r2SCAN gives NiPt5 (space group #12) a bulk modulus B of 247 GPa.
r2SCAN+rVV10 gives RbZnP (space group #187) a bulk modulus B of 42 GPa.
r2SCAN gives Ni2FeSe4 (space group C2/m) a bulk modulus B of 69 GPa.
r2SCAN predicts that TiAgZn4 (space group P6/mmm) has a bulk modulus B of 102 GPa.
r2SCAN+rVV10 gives CaPb2O2Br2 (space group #12) a bulk modulus B of 30 GPa.
r2SCAN gives ordered YAs0.8P0.2 (space group #87) a bulk modulus B of 83 GPa.
r2SCAN gives Pd9In2Ga (space group #123) a bulk modulus B of 165 GPa.
r2SCAN predicts that La2Zn5Pb (space group #63) has a bulk modulus B of 68 GPa.
r2SCAN predicts that SrLa4Al4TiO15 (space group Cmmm) has a bulk modulus B of 206 GPa.
r2SCAN predicts that Pd4AgSn (space group #12) has a bulk modulus B of 155 GPa.
r2SCAN gives SrMgGe (space group #129) a bulk modulus B of 44 GPa.
r2SCAN predicts that Mg5AuIn (space group #123) has a bulk modulus B of 53 GPa.
r2SCAN+U gives Mn2HfF8 (space group C2/m) a bulk modulus B of 47 GPa.
r2SCAN predicts that Ti3Fe4Zn (space group P4/mmm) has a bulk modulus B of 120 GPa.
r2SCAN+rVV10 predicts that SrCuBi (space group P63/mmc) has a bulk modulus B of 49 GPa.
r2SCAN predicts that La3Pd4Al7 (space group C2/m) has a bulk modulus B of 94 GPa.
r2SCAN gives BaAs2O6 (space group #15) a bulk modulus B of 69 GPa.
r2SCAN predicts that Sr6AuZn (space group I4/mmm) has a bulk modulus B of 19 GPa.
r2SCAN+U gives Mo2O5 (space group I-4) a bulk modulus B of 144 GPa.
r2SCAN predicts that MnPt2 (space group Cmcm) has a bulk modulus B of 202 GPa.
r2SCAN+rVV10 gives USbTe (space group P4/nmm) a bulk modulus B of 66 GPa.
r2SCAN predicts that zinc diarsenide (ZnAs2) (space group #14) has a bulk modulus B of 60 GPa. Measurements on it find a bulk modulus of 56 GPa.
r2SCAN+rVV10 predicts that CaMg2BiP (space group #156) has a bulk modulus B of 49 GPa.
r2SCAN predicts that Ba3Pt7Au2 (space group R-3m) has a bulk modulus B of 124 GPa.
r2SCAN gives Y5PtAg4 (space group #123) a bulk modulus B of 79 GPa.
r2SCAN+rVV10 gives Ca8AuSb5 (space group I-4) a bulk modulus B of 42 GPa.
r2SCAN+U+rVV10 predicts that WP5O15 (space group #11) has a bulk modulus B of 37 GPa.
r2SCAN gives BiTi2TaO8 (space group #12) a bulk modulus B of 102 GPa.
r2SCAN predicts that MnAg2Au8 (space group #12) has a bulk modulus B of 139 GPa.
r2SCAN gives Ca2PdAu3Zn4 (space group #115) a bulk modulus B of 82 GPa.
r2SCAN+U predicts that cubic perovskite strontium nickelate has a bulk modulus B of 139 GPa.
r2SCAN predicts that Sr2CaMg2 (space group #127) has a bulk modulus B of 20 GPa.